Calculated properties

2H-MoTe2, Al(Mo), with the pure elements as reservoirs
functional: rev-vdW-DF2 with HSE06 band edges
remark: not checked against measurements
formation energy with Fermi level in mid gap: 1.99 eV
most stable charge with Fermi level in mid gap: -1 e

amorphous InGaZnO_x (In/Ga/Zn molar ratio 4/1/1), O atom (bonded to 3 In and 1 Zn; 3.34 Å from the defect) at an O vacancy holding one H (charge +1; as H on metal; the missing O was bonded to 3 In and 1 Ga; nearest metals In at 2.2 Å, In at 2.3 Å, Zn at 2.8 Å, In at 2.8 Å and Ga at 3.3 Å)
functional: LAK on r²SCAN geometries
remark: such values missed their lab check; a learned potential made the glass; the sign means little, as η is near 1
quadrupole coupling C_Q of ¹⁷O: 1.84 MHz

gas-phase dissociative ionization e⁻ + GaH(NMe2) → Ga(NMe2)⁺ + H + 2 e⁻
functional: r²SCAN-D4//ωB97X-D3(BJ)
remark: not checked against measurements
thermochemical threshold energy at 0 K: 8.78 eV

isolated slab with 8 metal-atom layers built from bulk ferroelectric Pca21 ZrO2 in the (011) orientation, polar axis c, bare, faces named by its polarization as cut
functional: r²SCAN+rVV10
remark: not checked against measurements; the film left that phase as it relaxed, and what it became depends on the search
excess energy per surface area (mean of both faces, relative to the crystal): 1.567 J/m²
energy relative to the bulk monoclinic (P21/c) phase: 497.2 meV per cation
vacuum level at the polarization's positive face minus that at its negative face: 0.00 eV